Simulation summary

Formula; Symmetry; measured; Theory; Result
Ga4S8Si; F-43m; -; r2SCAN+rVV10; "density 3.81 g/cm³; energy above competing phases 184 meV/atom; cohesive energy 3.81 eV/atom"
SbSeTh; P4/nmm; -; r²SCAN; "density 8.90 g/cm³; energy above competing phases 35 meV/atom; cohesive energy 5.12 eV/atom; states at Fermi level 0.44 per eV per atom"
Si9O17; P31; -; r²SCAN; "density 2.65 g/cm³; energy above competing phases 38 meV/atom; cohesive energy 6.40 eV/atom"
Ca2PtSbSr2Te3; P63/mmc; -; r²SCAN; "density 5.56 g/cm³; energy above competing phases 45 meV/atom; cohesive energy 4.18 eV/atom; states at Fermi level 0.25 per eV per atom"
zinc-blende ZnPo; -; density = 7.2 g/cm³ (sphalerite); r2SCAN+rVV10; "density 7.33 g/cm³; energy above competing phases -260 meV/atom; cohesive energy 2.34 eV/atom"
CsO5Sc3; Pnma; -; r²SCAN; "density 4.45 g/cm³; energy above competing phases -8 meV/atom; cohesive energy 6.44 eV/atom"
Sc3HfC2; R-3m; -; r²SCAN; "density 5.42 g/cm³; energy above competing phases 7 meV/atom; cohesive energy 6.26 eV/atom; states at Fermi level 0.31 per eV per atom"
AsGa2In2O10Tl; R-3; -; r2SCAN+rVV10; "density 7.13 g/cm³; energy above competing phases 92 meV/atom; cohesive energy 4.47 eV/atom"
N4WZn3; Pmn21; -; r2SCAN+rVV10; "density 7.50 g/cm³; energy above competing phases -172 meV/atom; cohesive energy 4.53 eV/atom"
Al2Ge2Sc; P-3m1; -; r²SCAN; "density 4.24 g/cm³; energy above competing phases 12 meV/atom; cohesive energy 4.17 eV/atom; states at Fermi level 0.35 per eV per atom"
F2MgSb2Sr2Zn; P-4m2; -; r²SCAN; "density 5.02 g/cm³; energy above competing phases 9 meV/atom; cohesive energy 3.77 eV/atom"
AlMn2Zn; P4/mmm; -; r²SCAN; "density 6.06 g/cm³; energy above competing phases 26 meV/atom; cohesive energy 3.07 eV/atom; states at Fermi level 0.46 per eV per atom"
Sc4Zr2Cu8Be12Zn3; C2/m; -; r²SCAN; "density 5.40 g/cm³; energy above competing phases 23 meV/atom; cohesive energy 4.00 eV/atom; states at Fermi level 0.31 per eV per atom"
honeycomb-ordered Na3Ni2O6Sb; -; -; r2SCAN+U; "density 5.17 g/cm³; energy above competing phases -49 meV/atom"
Y9Hf10N20; P-3m1; -; r²SCAN; "density 9.23 g/cm³; energy above competing phases 55 meV/atom; cohesive energy 6.96 eV/atom; states at Fermi level 0.17 per eV per atom"
BiFeO4; I41md; -; r2SCAN+U; "density 7.49 g/cm³; energy above competing phases 43 meV/atom"